{"formula": "bare NiAl(110)", "case": "reaction Hf(MeCp)2Me(OMe) → Hf(MeCp)2(OMe)* + Me* (Hf(MeCp)2Me(OMe) = methoxo(methyl)bis(methylcyclopentadienyl)hafnium), 0.92 nm² cell", "xc": "r2SCAN+rVV10", "q_Bader of the reacting Ni atom at the transition state [e]": -1.32, "q_Bader of the reacting Hf atom at the transition state [e]": 2.08, "q_Bader of the reacting C atom at the transition state [e]": -0.30}